We ran r2SCAN meta-GGA on a Ga atom (neighbours O at 1.75, 1.83 and 1.83 Å; nearest metal Zn at 2.66 Å; 2.08 Å from the defect) at an O vacancy holding one H (charge 0; as H on metal; the missing O was bonded to 2 Ga and 2 Zn; nearest metals Zn at 1.9 Å, Ga at 2.1 Å, Ga at 2.1 Å, Zn at 2.3 Å and Zn at 3.2 Å) in amorphous gallium zinc oxide with an atomic Ga:Zn ratio of 1:1 (remark: not checked against measurements; a learned potential made the glass; this method's Ga and In couplings were 30 to 70% too small in two measured radicals; the isotropic part lacks core polarization; this form is never the stable one in HSE06) and found that its isotropic ⁶⁹Ga hyperfine coupling is 388 MHz, its principal ⁶⁹Ga hyperfine value (smallest in size) is 334 MHz, its principal ⁶⁹Ga hyperfine value (middle in size) is 336 MHz and its principal ⁶⁹Ga hyperfine value (largest in size) is 493 MHz.
We ran HSE06 on r²SCAN geometries on a Ga atom (neighbours O at 1.83, 1.84, 1.86 and 1.87 Å; H at 2.14 Å; nearest metal Ga at 3.20 Å; 2.14 Å from the defect) at interstitial H (charge 0; as H on metal; nearest metals Ga at 2.0 Å, Ga at 2.1 Å, Ga at 2.3 Å, Ga at 2.5 Å and Ga at 3.0 Å) in amorphous gallium zinc oxide with an atomic Ga:Zn ratio of 5:1 (remark: a learned potential made the glass; this method's Ga and In couplings were 30 to 70% too small in two measured radicals; the isotropic part lacks core polarization; this form is never the stable one in HSE06) and found that its isotropic ⁶⁹Ga hyperfine coupling is -88.9 MHz, its principal ⁶⁹Ga hyperfine value (smallest in size) is -85.3 MHz, its principal ⁶⁹Ga hyperfine value (middle in size) is -89.6 MHz and its principal ⁶⁹Ga hyperfine value (largest in size) is -91.7 MHz.
We ran HSE06 on r²SCAN geometries on a Ga atom (neighbours O at 1.83, 1.85 and 1.86 Å; nearest metal Ga at 3.02 Å; 1.81 Å from the defect) at an O vacancy (charge +1; the missing O was bonded to 2 Ga and 1 Zn; nearest metals Ga at 1.8 Å, Ga at 1.9 Å, Zn at 2.7 Å, Ga at 3.5 Å and Zn at 3.6 Å) in a-In–Ga–Zn–O with cation ratio In:Ga:Zn = 1:3:2 (remark: not checked against measurements; a learned potential made the glass; this method's Ga and In couplings were 30 to 70% too small in two measured radicals; the isotropic part lacks core polarization; this form is never the stable one in HSE06) and found that its isotropic ⁶⁹Ga hyperfine coupling is 808 MHz, its principal ⁶⁹Ga hyperfine value (smallest in size) is 754 MHz, its principal ⁶⁹Ga hyperfine value (middle in size) is 756 MHz and its principal ⁶⁹Ga hyperfine value (largest in size) is 914 MHz.
When a Ga atom (neighbours O at 1.82, 1.83, 1.84 and 1.96 Å; nearest metal Ga at 2.79 Å; 2.94 Å from the defect) at interstitial H (charge 0; as unbonded H; nearest metals Ga at 2.4 Å, Ga at 2.7 Å, Ga at 2.8 Å, Ga at 2.9 Å and Ga at 3.0 Å) in amorphous Ga₂O₃ is calculated with HSE06 on r²SCAN geometries (remark: a learned potential made the glass; this method's Ga and In couplings were 30 to 70% too small in two measured radicals; the isotropic part lacks core polarization; this form is never the stable one in HSE06), the isotropic ⁶⁹Ga hyperfine coupling is -12.9 MHz, the principal ⁶⁹Ga hyperfine value (smallest in size) is -12.6 MHz, the principal ⁶⁹Ga hyperfine value (middle in size) is -13.0 MHz and the principal ⁶⁹Ga hyperfine value (largest in size) is -13.1 MHz.
We ran HSE06 on r²SCAN geometries on a Ga atom (neighbours O at 1.87, 1.90, 1.92, 1.93 and 1.98 Å; nearest metal Ga at 2.70 Å; 4.94 Å from the defect) at an O vacancy (charge +1; the missing O was bonded to 1 In, 1 Ga and 1 Zn; nearest metals In at 2.3 Å, Zn at 2.6 Å, Zn at 2.8 Å, Ga at 2.9 Å and In at 3.1 Å) in InGaZnO₄ (amorphous, low density, 5.24 g/cm³) (remark: not checked against measurements; a learned potential made the glass; it may ionize in a larger cell; this method's Ga and In couplings were 30 to 70% too small in two measured radicals; the isotropic part lacks core polarization; this form is never the stable one in HSE06) and found that its isotropic ⁶⁹Ga hyperfine coupling is 88.5 MHz, its principal ⁶⁹Ga hyperfine value (smallest in size) is 85.5 MHz, its principal ⁶⁹Ga hyperfine value (middle in size) is 85.8 MHz and its principal ⁶⁹Ga hyperfine value (largest in size) is 94.2 MHz.
When a Ga atom (neighbours O at 1.81, 1.83 and 1.90 Å; nearest metal Ga at 3.06 Å; 2.05 Å from the defect) with the most spin in its sphere at an O vacancy holding one H (charge 0; as H on metal; the missing O was bonded to 3 Ga; nearest metals Ga at 1.6 Å, Ga at 2.1 Å, Ga at 2.1 Å, Zn at 3.4 Å and Ga at 3.5 Å) in amorphous gallium zinc oxide with an atomic Ga:Zn ratio of 2:1 is calculated with r2SCAN meta-GGA (remark: not checked against measurements; a learned potential made the glass; this method's Ga and In couplings were 30 to 70% too small in two measured radicals; the isotropic part lacks core polarization; this form is never the stable one in HSE06), the isotropic ⁶⁹Ga hyperfine coupling is 1085 MHz, the principal ⁶⁹Ga hyperfine value (smallest in size) is 1033 MHz, the principal ⁶⁹Ga hyperfine value (middle in size) is 1035 MHz and the principal ⁶⁹Ga hyperfine value (largest in size) is 1188 MHz.
When a Ga atom (neighbours O at 1.78, 1.81 and 1.84 Å; nearest metal Ga at 2.82 Å; 1.47 Å from the defect) at an O vacancy (charge +1; the missing O was bonded to 1 In and 2 Ga; nearest metals Ga at 1.5 Å, Ga at 2.0 Å, In at 2.5 Å, Ga at 3.3 Å and Ga at 3.6 Å) in amorphous indium gallium oxide with an atomic In:Ga ratio of 1:5 is calculated with HSE06 on r²SCAN geometries (remark: not checked against measurements; a learned potential made the glass; this method's Ga and In couplings were 30 to 70% too small in two measured radicals; the isotropic part lacks core polarization; this form is never the stable one in HSE06), the isotropic ⁶⁹Ga hyperfine coupling is 549 MHz, the principal ⁶⁹Ga hyperfine value (smallest in size) is 495 MHz, the principal ⁶⁹Ga hyperfine value (middle in size) is 499 MHz and the principal ⁶⁹Ga hyperfine value (largest in size) is 654 MHz.